According to SOGGA, Pd₆Cu₆In₂Sn [C2/m] has an electronic density of states near the Fermi level (within about 0.4 eV) of 0.395 states/eV per atom.
According to r²SCAN+rVV10, Ge₃BiGaTe₆ [Cm] has an electronic density of states near the Fermi level (within about 0.4 eV) of 0.299 states/eV per atom.
According to SOGGA, monoclinic TaTe₂ [C2/m] (remark: doubtful: a reported test of magnetic order or of stability may not show what is said of it) has an electronic density of states near the Fermi level (within about 0.4 eV) of 0.403 states/eV per atom.
According to hybrid DFT (HSE06), a neutral Mn vacancy in Y3Mn2Ge7 [P2/m] (24-atom cell) has an electronic density of states near the Fermi level (within about 0.4 eV) of 0.371 states/eV per atom, a spin polarization P close to the Fermi level of -23.33 %, a net μ_spin per cell of 9.624 Bohr magnetons and a highest spin moment of any atom of 3.736 Bohr magnetons.
At the DFT-PBEsol level, Ir2NiRu5Cu4 [Cm] shows an electronic density of states near the Fermi level (within about 0.4 eV) of 0.983 states/eV per atom and a formation energy referenced to the P3̄m1 phases of IrNi₃Cu₂ and IrRu₃Cu₂ of 22.50 meV/atom.
At the OFR2 level, a neutral Pd vacancy (9-fold site) in SrPd3Si [P4/nmm] (40-atom cell) shows an electronic density of states near the Fermi level (within about 0.4 eV) of 0.421 states/eV per atom.
According to DFT (LDA), LaPdGa₂Al₄ [P4/mmm] has an electronic density of states near the Fermi level (within about 0.4 eV) of 0.250 states/eV per atom.
At the r²SCAN+SOC level, the Si_{V} defect (12-fold site) in V₅Se₄ [I4/m] (1/15 substitution) shows an electronic density of states near the Fermi level (within about 0.4 eV) of 0.550 states/eV per atom.
At the rVV10 level, Pt3In7 [Im-3m] shows an electronic density of states near the Fermi level (within about 0.4 eV) of 0.251 states/eV per atom.
At the OFR2 level, the Ni_{Fe} defect in ScFeAl₅ [P4/mmm] (1/4 substitution) shows an electronic density of states near the Fermi level (within about 0.4 eV) of 0.387 states/eV per atom.
At the HSEsol level, Y4AgIn [P4/mmm] shows an electronic density of states near the Fermi level (within about 0.4 eV) of 0.954 states/eV per atom.
At the hybrid DFT (HSE06) level, the Vac_{S}⁰ defect (site 1 of 2) in Y₄SiSeS₂ [P2/m] (supercell size: 32 atoms) shows an electronic density of states near the Fermi level (within about 0.4 eV) of 0.299 states/eV per atom.
At the hybrid DFT (HSE06) level, AuCu₅Sn₄ [P1] shows an electronic density of states near the Fermi level (within about 0.4 eV) of 0.259 states/eV per atom.
At the rVV10 level, a neutral V vacancy in VCl3 [P-31m] (24-atom cell) shows an electronic density of states near the Fermi level (within about 0.4 eV) of 0.702 states/eV per atom, a spin polarization P close to the Fermi level of 99.78 %, a net μ_spin per cell of 7 Bohr magnetons and a highest spin moment of any atom of 1.643 Bohr magnetons.
According to r²SCAN+D3(BJ)-ATM, the Agᵢ⁰ defect in Ag₁₄GaSn [Amm2] (supercell size: 32 atoms) has an electronic density of states near the Fermi level (within about 0.4 eV) of 0.241 states/eV per atom.
According to GFN1-xTB (tight binding), Ti4PdS8 [C2/m] (remark: doubtful: it relaxed to a cell whose proportions differ from the given one's by over 8%) has an electronic density of states near the Fermi level (within about 0.4 eV) of 1.884 states/eV per atom.
At the DFT (r2SCAN) level, Hf₃Ta₂S₃Se₇ [P3m1] shows an electronic density of states near the Fermi level (within about 0.4 eV) of 0.308 states/eV per atom.
According to DFT (r2SCAN), the Li_{Sn} defect in D019 Ni₃Sn (1/6 substitution) has an electronic density of states near the Fermi level (within about 0.4 eV) of 1.042 states/eV per atom.
According to DFT-PBEsol, the Pb_{Mo} defect in B2 MoW (dopant: Pb, 25%) has an electronic density of states near the Fermi level (within about 0.4 eV) of 0.926 states/eV per atom.
According to r²SCAN+rVV10, the Si_{Ge} defect (next to 3 Ge, 2 Ni, 2 Pd and 2 Zr) in Zr₂PdNiGe₄ [Pm] (1/16 substitution) has an electronic density of states near the Fermi level (within about 0.4 eV) of 0.358 states/eV per atom.
At the rVV10 level, the Vac_{Te}⁰ defect (site 2 of 4) in TaMo₃S₄Te₄ [Pm] (supercell size: 24 atoms) shows an electronic density of states near the Fermi level (within about 0.4 eV) of 0.277 states/eV per atom.
At the r²SCAN+D3(BJ)-ATM level, In6GaSn2 [C2/m] shows an electronic density of states near the Fermi level (within about 0.4 eV) of 0.431 states/eV per atom.
According to DFT (r2SCAN), Sc2HfIr2 [P-3m1] has an electronic density of states near the Fermi level (within about 0.4 eV) of 0.577 states/eV per atom.
According to AM05, a vanadium-for-Cr substitution (site 1 of 2) in Cr₃C₂ [Cmcm] (1/18 substitution) has an electronic density of states near the Fermi level (within about 0.4 eV) of 0.751 states/eV per atom.